Computed values

When a free-standing (101) slab of tetragonal (P42/nmc) HfO2 with 6 cation layers (indexed on a 3.6 × 3.6 × 5.2 Å cell, bare, doped with 1 La for Hf and 1 F for O per 45 Å² cell, dopants in the second cation layer) is calculated with r2SCAN on r2SCAN+rVV10 geometries (remark: the same calculation in r2SCAN+rVV10 missed its lab check; the doped film is only metastable; the doped film is only metastable with the dopants in the middle), the energy change on moving La from the middle of the film to the given site (negative if favorable) is -0.530 eV per La.
We ran r2SCAN+rVV10 on a vacuum-separated ZrO2 (100) slab containing 6 cation planes and constructed from the non-centrosymmetric orthorhombic structure (space group Pca2_1) (polar axis c, 1×2 cell, bare, doped with 1 La for Zr and 1 interstitial H per 51 Å² cell, dopants in the second cation layer) (remark: this method missed its lab check; includes a move of the H to the surface) and found that its energy change on moving La from the middle of the film to the given site (negative if favorable) is -1.013 eV per La.
When a free-standing (101) slab of tetragonal (P42/nmc) Hf0.5Zr0.5O2 with 6 cation layers (indexed on a 3.6 × 3.6 × 5.2 Å cell, Hf and Zr in alternate planes, bare, doped with 2 La for Hf and 1 O vacancy per 45 Å² cell, dopants in the second cation layer) is calculated with r2SCAN+rVV10 (remark: this method missed its lab check; the doped film is only metastable; includes the doped film's leaving its phase with the dopants in the middle), the energy change on moving La from the middle of the film to the given site (negative if favorable) is -0.036 eV per La.